| Formula | Space group | Functional | me* [m₀] |
|---|---|---|---|
| orthorhombic KFeCl₃ | Pnma | r2SCAN+U | 48.00 |